Calculated properties

## trigonal Ag1 Bi1 F6 Hg1 [P3]
SevenNet-l3i5 (machine-learned potential) results
bulk modulus: 77 GPa

## rhombohedral Hg1 Se2 Ti1 [R3m]
PBEsol results
lowest optical phonon at the zone centre (negative if imaginary): 15.03 cm⁻¹

## triclinic Ag1 Ga1 P2 S1 Se5 [P1]
r²SCAN+D3(BJ) results
volume: 23.1 Å³ per atom

## ZrNbSn [I4/mmm], +2% biaxial strain in the (110) plane
PBEsol results
density of states within about 0.2 eV of the Fermi level: 0.588 states/eV per atom
energy relative to the unstrained cell: 16.38 meV/atom
mean in-plane stress, positive in tension: 6.030 GPa